Q: What does r²SCAN give for He at a vacancy trap on the Zr sublattice of ZrN (zirconium mononitride) in Fm-3m, no. 225 (He next to 6 N)?
A: The net Bader charge of helium is -0.06 e and the Bader atomic volume of helium is 5.8 Å^3.